Simulation summary

crystal  space group  system  functional  result
InSnPBr  R3m  -  optB88-vdW  average DOS within approximately ±0.2 eV of the Fermi level 0.461 states/eV per atom; avg. Fermi velocity vF 4.665 10⁵ m/s; shear modulus (VRH average) 12.47 GPa; Hill Young's modulus EH 32.75 GPa; elastic tensor component C11 53.52 GPa; elastic tensor component C12 17.37 GPa
SnBiSbSe4  R3m  ε_[0001] = +1%, uniaxial  revTPSS  average DOS within approximately ±0.2 eV of the Fermi level 0.411 states/eV per atom